Computed values

β-N₄Si₃ (P6₃/m), Si-site B (B(Si)), charge -1, atom: Si with 4 N at 1.72 to 1.76 Å, 2.8 Å from the defect / r2SCAN / ground-state Bader charge of Si: 3.08 e / Si Bader charge variation ΔQ with respect to the perfect lattice: 0.00 e